formula, symmetry, case, functional, result
Re adatom on a free-standing InSe monolayer containing a single top-layer Se vacancy, -, "relaxed adsorption configuration, approached from below", r2SCAN+rVV10, electrons lost by Re according to Bader charge analysis 0.33 e; Hirshfeld magnetic moment of Re 0.54 μ_B; net magnetic moment (spin) 1 μ_B; shortest Re–Se distance d_min 2.37 angstrom; shortest Re–In distance d_min 2.69 angstrom
trigonal Ta2C, "P-3m1, #164", Re_{i}, r2SCAN, QTAIM atomic charge q(Re) -1.69 e; Re magnetic moment 0 μ_B; V_rel 23.4 Å³; closest Re-Ta contact 2.43 angstrom; closest Re-C contact 2.43 angstrom